{"compound": "outward diffusion of F at the Si-terminated tetragonal WSi2(112) surface", "system": "the most weakly bound atom of an adsorbed layer of 4.8 F atoms/nm² (4 per cell), with the others left on the surface, from its most stable site up to 2.15 Å deep to that on the surface", "method": "rev-vdW-DF2 + harmonic transition-state theory", "remark": "not checked against measurements; a host atom moved far off its site; the saddle leads to a state with another adatom moved", "log10 k (k in s⁻¹) at 200 °C": 2.3, "log10 k (k in s⁻¹) at 300 °C": 4.2, "log10 k (k in s⁻¹) at 400 °C": 5.5}